First-principles data

In on P's site near the interface of Al2O3 on In-terminated InP(001), 1.1 Å into the InP from interface 2, the lower cation-terminated (001) face of InP against Al2O3, at a site bonded to 4 In / TASK (remark: one site in one model; shallow levels aren't counted; includes a wider rearrangement of the stack) / most stable defect charge state with the Fermi energy at the valence-band maximum of InP: 2 e / most stable defect charge when the Fermi energy is at the bottom of the InP conduction band: -2 e